Simulation summary

Calculations on FeNiO2 (P4/mmm) with PET-OMat-S (machine-learned potential) yield an energy relative to the composition-weighted average of FeO and NiO in their Fm-3m forms of 30.00 meV per atom.